First-principles data

Within hybrid DFT (HSE06), an O atom (bonded to 3 Hf at 2.08 to 2.12 Å; 3.1 Å from the defect's centre; 2.4 Å into the amorphous HfO2 from the interface) at a Si dangling bond (backed by three Si) with added F (charge 0; 0.1 Å into the amorphous HfO2 from the interface) in a stack of HfO2 on (001) silicon (remark: one small model of the interface) is found to have an IAO atomic charge of oxygen in the electronic ground state of -0.80 e.

An O atom (bonded to 1 N at 1.49 Å, 1 Ga at 1.91 Å and 1 Zn at 2.19 Å; bonded to the added N; 6.0 Å into the amorphous InGa3Zn2O8 from the other interface) at an O vacancy with added N (charge +1; 6.7 Å into the amorphous InGa3Zn2O8 from the interface) in a stack of HfO2 on InGa3Zn2O8 (both amorphous) was studied in hybrid DFT (HSE06) (remark: one small model of the interface; includes a wider rearrangement of the stack), where its IAO atomic charge of oxygen in the electronic ground state equals -0.55 e.